Simulation summary

rev-vdW-DF2//r2SCAN+rVV10 gives the etch step *Ga + *OH + HF(g) + H2O(g) → *Ga-F + H2O(g) + H2O(g) (HF turning OH into H2O, with H2O as the proton's relay) on slab of GaN(0001) passivated with OH on ¾ of its uppermost Ga atoms and H$_{2}$O on the remaining ¼ (simulation cell with a 1.05 nm² cross-section parallel to the surface) (remark: not checked against measurements; a barrierless path may exist; a lower path may exist; the polar slab has an unscreened field; the surface is metastable, as it has a lower form) a transition-state energy (relative to the separated reactants) of -0.86 eV and a reverse barrier (from an intermediate) of 0.46 eV.

optB88-vdW//rev-vdW-DF2 predicts that Mo(acac)2 adsorbed on Mo(110) (acac: acetylacetonate) (remark: the same calculation in rev-vdW-DF2 missed its lab check) has a formation energy (against Mo(s), CH4(g), H2O(g) and H2(g)) of 5.29 eV.